Calculated properties

Calculations on W₂S₂SeTe in P3m1 (-3% (0001) biaxial strain) with r2SCAN+D3(BJ) yield a V/N of 19.2 Å³/atom.
With HSE06, we obtain for Pt2ZnSi2 in C2/m a V/N of 16.0 Å³/atom.
Calculations on LaCsSeTe in R3m with BLYP yield a V/N of 42.9 Å³/atom.
With PET-MAD-S 1.6 (machine-learned potential), we obtain for Ca3In4Al2 in C2/m a V/N of 25.4 Å³/atom.
Calculations on Y₃Zn₂Ga in P3̄m1 (+1.6% (0001) biaxial strain) with PBEsol yield a V/N of 22.5 Å³/atom.
With r2SCAN, we obtain for Hg₂Zn₂S₃Te in Cm a V/N of 24.8 Å³/atom.
Calculations on CaSe in P63/mmc with B1WC yield a V/N of 25.7 Å³/atom.
With BLYP+D3(BJ), we obtain for C2F4 in P21/c (at 4 GPa) a V/N of 10.5 Å³/atom.